DFT results

monoclinic zirconium oxide [P2<sub>1</sub>/c], fluorine–magnesium defect pair (FO–MgZr), charge 0, spin 1/2, on the O site with 3 Zr at a mean 2.09 Å, about C1 symmetry, nucleus: Zr with 7 O at 2.05 to 2.25 Å, 2.25 Å from the atom with the most spin by PBEsol on HSE06 geometries (remark: this charge is never the stable one; the isotropic part is numerically unsure by about 3 MHz; the isotropic part lacks core polarization) => ⁹¹Zr isotropic hyperfine coupling constant 8.59 MHz